DFT results

Within r2SCAN, BaZn2 [C2/m, no. 12] is found to have a plasma frequency ωp of 2.33 eV, an rms Fermi velocity ⟨v_F²⟩^(1/2) of 3.65 ×10⁵ m/s, a resistivity–mean free path product (ρλ) of 36.8 ×10⁻¹⁶ Ω m², a minimum plasma energy ħω_p of 1.49 eV, an ωp,max of 2.72 eV and a resistivity scaling figure of merit ρλ for the best axis of 28.8 ×10⁻¹⁶ Ω m².

C16H12Cl2CuN2O6 [P-1, no. 2] was studied in r²SCAN+rVV10, where its electron occupation of the 2p subshell per nitrogen atom equals 3.5, its centroid of the occupied N 2p PDOS (E_VBM = 0) equals -5.39 eV, its electron occupation of the 1s subshell per hydrogen atom equals 0.6, its centroid of the occupied H 1s PDOS (E_VBM = 0) equals -6.54 eV, its electron occupation of the 3d subshell per copper atom equals 9.3 and its centroid of the occupied Cu 3d PDOS (E_VBM = 0) equals -2.32 eV.

ZnZrTe2 [Amm2, no. 38] was studied in r2SCAN, where its average Bader volume of Zn equals 15.5 Å3, its average Bader volume of Zr equals 15.9 Å3 and its average Bader volume of Te equals 32.2 Å3.

TaRh2Pt4 [C2/m] was studied in r2SCAN, where its plasma frequency ωp equals 3.89 eV, its rms Fermi velocity ⟨v_F²⟩^(1/2) equals 3.12 ×10⁵ m/s, its resistivity–mean free path product (ρλ) equals 11.3 ×10⁻¹⁶ Ω m², its minimum plasma energy ħω_p equals 3.30 eV, its ωp,max equals 4.24 eV and its resistivity scaling figure of merit ρλ for the best axis equals 9.71 ×10⁻¹⁶ Ω m².

Sc8Ru2Ag [Imm2, no. 44] was studied in r2SCAN, where its ρλ along the worst axis equals 56.1 ×10⁻¹⁶ Ω m².

Sr2Mg16In [R3m] was studied in r2SCAN, where its cell volume per atom equals 26 Å3/atom.

Cu3MgCo4O12 [Im-3, no. 204] was studied in r²SCAN+U, where its Co atomic magnetic moment μ(Co) equals 0.04 μ_B.

Within r²SCAN+rVV10, Ba2In3Bi5 [Ibam, no. 72] is found to have a centroid of the occupied Bi 6s PDOS (EF = 0) of -10.87 eV, an electron occupation of the 6p subshell per bismuth atom of 3.5 and a centroid of the occupied Bi 6p PDOS (EF = 0) of -2.57 eV.

Within r2SCAN, Hf2TiCu4Si4 [Immm, no. 71] is found to have an electric field gradient Vzz at Hf of 6.88 ×10²¹ V/m², a (Vxx − Vyy)/Vzz at the Hf site of 0.68, a Hf NQCC (absolute value) of 561 MHz, a highest NQR transition frequency for Hf of 114 MHz, an electric field gradient Vzz at Ti of -1.56 ×10²¹ V/m² and a (Vxx − Vyy)/Vzz at the Ti site of 0.97.

Within r2SCAN, Ir2CuB [Cmcm, no. 63] is found to have a calculated energy gap of 0.0 eV.

Co13Ni3 [Amm2] was studied in r2SCAN, where its magnetic moment equals 1.6 μB/atom.

GaAlF6 [R-3] was studied in r2SCAN, where its electron occupation of the 2p subshell per fluorine atom equals 5.6 and its centroid of the occupied F 2p PDOS (E_VBM = 0) equals -1.60 eV.

Within r2SCAN, CrAl3 [C2/m, no. 12] is found to have a shortest Cr–Al bond length of 2.67 Å and a distance between nearest aluminum atoms of 2.69 Å.

Within r2SCAN, Pd3Ga [P4/mbm] is found to have a real dielectric function ε1(633 nm) of -4.4 and an imaginary permittivity ε″ at 633 nm of 20.

Within r2SCAN, the 99Ru Mössbauer resonance in TiRuAs [Pnma, no. 62] is found to have a Ru IS vs. Ru metal of -0.44 mm/s, a quadrupole coupling eQV_zz at the Ru site of 0.24 mm/s, an electric field gradient Vzz at Ru of 3.14 ×10²¹ V/m² and a (Vxx − Vyy)/Vzz at the Ru site of 0.25.

VMo [Cmmm, no. 65] was studied in r2SCAN, where its shortest V–Mo bond length equals 2.61 Å.